Calculated properties

Si: silicon with 1 B, 1 O and 1 H added, and 2 Si removed, structure 8b0e64
functional: PBEsol
energy from the start: -0.48 eV